With rVV10, we obtain for Sn3PbF4Br4 (space group Cm) an incompressibility of 22 GPa.
Calculations on CuAuIn4 (space group P4/mmm) with PET-OMat-S (machine-learned potential) yield an incompressibility of 53 GPa.
With LDA, we obtain for Pb2SeS (space group C2/m) an incompressibility of 62 GPa.
With GGA-PBEsol, we obtain for AlGaB2Sb3As (space group Pm) an incompressibility of 75 GPa.
Calculations on LaLuCu2O2Te2 (space group P4mm) with r²SCAN yield an incompressibility of 78 GPa.
Calculations on Ba2LuAuO6 (space group Fm-3m) with PET-MAD-S 1.6+D3(BJ) (machine-learned potential) yield an incompressibility of 136 GPa.
Calculations on Mg2NbPd3 (space group P4/mmm) with HSE yield an incompressibility of 128 GPa.
Calculations on Ba4Po3Te (space group Pm-3m) with GGA-PBEsol yield an incompressibility of 30 GPa.